[ωB97M-V//PBE0-D3(BJ)] gas-phase reaction cyclo[C(CH2CH3)CH2CH2CH2CH2CH] → cyclo[C(CH2CH3)CH2CH2CH2CHCH] + H (remark: not checked against measurements): enthalpy change for the reaction at 298 K = 347.6 kJ mol⁻¹
[rev-vdW-DF2] CHC(CH)N_ads → CHCCH_ads + N_ads on silicon-terminated CoSi₂(111) (remark: the surface itself rearranges; a much lower path may exist): transition-state C–N bond length for the bond being broken = 2.06 angstrom, modulus of the imaginary harmonic frequency of the transition structure on a rigid slab = 413 1/cm, net charge on the adsorbate at the saddle point (Bader partitioning) = -3.20 e, ZPE correction to the forward barrier = -0.08 eV
[PBE0-D3(BJ)/SMD//B3LYP-D4] aqueous-phase reaction of OH⁻ with Si(SiH₃)₂F-SiH₃ (Si cluster model) that breaks the Si-Si bond, 3 extra explicit H2O, [etchant] = 1 M, associative pathway (remark: this method missed its lab check; the change with temperature is unreliable; rough, as its top isn't a saddle): lg(k/s⁻¹) per bond from Eyring theory at 80 °C and c(etchant) = 1 mol/L = 8.1
[r2SCAN ΔSCF on r2SCAN+rVV10 geometries] hydroxyl-terminated α-Al₂O₃(0001) at a bridging OH coverage of 15.3 nm⁻², surface O atom (bonded to 2 Al, and to Al of the adsorbate; accepting an H bond from O; level with the adsorbate-free surface's top heavy atom) beside reacted AlMe (turned into CH4Al (with H from the slab, on O)), surface coverage 0.73 nm⁻² (remark: its lab check passed, but had no case like this; other products may be lower): O 1s core-electron binding energy (CEBE) from the adsorbate-free substrate's vacuum level on a scale anchored to one measured line = 534.15 eV, XPS chemical shift of O 1s from the substrate component = -0.09 eV, O 1s initial-state shift vs. the substrate line = -0.40 eV, relaxation contribution to the O 1s chemical shift with respect to the substrate peak = 0.31 eV
[BEEF-vdW on rescaled rev-vdW-DF2 geometries] single Mg_Al defect 4.0 Å beneath the Al-terminated Al₃Ta(110) surface (remark: the same calculation in rev-vdW-DF2 missed its lab check on pure metals): E_sub (Mg replacing Al, solid Mg and Al as references) = 0.96 eV
[r2SCAN+rVV10] wurtzite ZnO with Be on 25% of the cation sites, (0001) film at -3% biaxial strain, one quasi-random Zn36Be12O48 cell (remark: this method missed its lab check): in-plane optical dielectric constant (perpendicular to c) = 3.83, ε_∞,∥ = 4.03
[HSE06 on r2SCAN geometries] amorphous In-Ga-Zn oxide (In:Ga:Zn = 2:2:1), O atom (bonded to 2 Ga and 2 Zn at 1.87 to 2.12 Å), defect-free, quenched sample 7 (remark: such values missed their lab check; a learned potential made the glass; the sign means little, as η is near 1): nuclear quadrupole coupling constant C_Q of ¹⁷O = -3.28 MHz
[HSE06-D3//r2SCAN+rVV10] clean anatase TiO₂(101) with adsorbed NO, molecularly adsorbed at 0.86 per nm² (remark: not checked against measurements): binding energy to the surface (negative if bound) = -0.37 eV
[transition-state theory on optB88-vdW//r2SCAN+rVV10] OH- and NH-terminated β-Si₃N₄(0001) (6.0 OH/nm², 6.0 NH/nm²), reaction O-H* + HfCp2Cl2 → O-Hf(C5H5)2Cl* + HCl (HfCp2Cl2 = dichlorobis(cyclopentadienyl)hafnium), lateral cell area 1.50 nm², under 10 Pa of gas (remark: not checked against measurements; the slab has a lower form): E_A (Arrhenius) for volatile product desorption at 250 °C = 0.31 eV, log10(k_des/s⁻¹) of the gaseous product at 250 °C = 12.1
[transition-state theory on HSE06-D3(BJ)//r2SCAN+rVV10] wurtzite CoO(0001) with 5.7 bridging OH per nm² (a model of cobalt's native oxide), reaction HfCp(OMe)3 → Hf(C5H5)(OMe)2* + OMe* (HfCp(OMe)3 = (cyclopentadienyl)trimethoxohafnium), 1.40 nm² cell, gas at 10 Pa (remark: r2SCAN+rVV10 missed its lab check on sticking probabilities; includes a rearrangement of the surface; other bonds change too; the saddle may be that of another motion; with estimated vibrations): decadic logarithm of the rate coefficient in s⁻¹ for reaction out of the adsorbed state at 250 °C = 9.9
[B3LYP-D4/C-PCM] fifth intermediate in the aqueous oxidation of the In-P bond of In(OH)2(H2O)-PH2 (a cluster model of InP) by H2O2, 3 further explicit waters, etchant at 1 mol/L, multistep oxidation; at this point: with the bond whole and a new group other than water on the metal after the oxidant has split: interatomic distance r(In-P) for the bond to the departing group = 2.600 angstrom
[r2SCAN meta-GGA] a-InGaZnO (In:Ga:Zn = 3:1:1), In atom (with a share of the trapped electrons; neighbours O at 2.15 and 2.18 Å; nearest metal Zn at 2.85 Å; 1.23 Å from the defect) at an O vacancy (charge 0; the missing O was bonded to 1 In and 3 Zn; nearest metals In at 1.2 Å, Zn at 2.0 Å, Zn at 2.4 Å, Zn at 2.8 Å and Zn at 3.3 Å) (remark: not checked against measurements; a learned potential made the glass; with the core hole its sign may differ): ΔE_B(In 1s, initial state) with respect to the pristine-film In average = 0.68 eV, defect-induced initial-state shift in the In 1s binding energy of the same atom = 0.24 eV